According to PBEsol+D3(BJ), a neutral missing As atom (next to 4 Al) in In2Al3As5 [Cm] (supercell of 30 atoms) (remark: doubtful: the moment doesn't fit the electron count, so bands are partly filled on this k-mesh) has a net spin magnetization integrated over the cell of 0.533 μB and a maximum spin magnetic moment on a single atom of 0.185 μB. According to PBE+D3(BJ), the (11-20) surface of CuPt-ordered In2PAs [R3m] (film thickness 8.5 Å) has an ionization potential (IP) of 5.00 eV.